Computed values

- monoclinic hafnium oxide [P2_1/c], W replacing Hf, charge -2, spin 1, about C1 symmetry, nucleus: W with 6 O at 2.03 to 2.36 Å, part of the defect and with the most spin: PBEsol on HSE06 geometries (remark: transition-metal guests' couplings missed their lab check; this charge is never the stable one; the orbital term is left out, and may be large; the isotropic part lacks core polarization) axial hyperfine parameter b for ¹⁸³W (with A∥ = a + 2b) 6.87 MHz